Within r²SCAN on HSE06 geometries, Re<sub>i</sub> in c-Si (charge 0, spin 1/2, about D2 symmetry, nucleus: Si with 4 Si at 2.36 Å, 6.08 Å from the atom with the most spin, mean of 8 alike) (remark: sensitive to the k-mesh; the isotropic part lacks core polarization) is found to have an isotropic ²⁹Si hyperfine coupling a of -7.43 MHz and an axial ²⁹Si hyperfine coupling b (A∥ = a + 2b) of -0.46 MHz.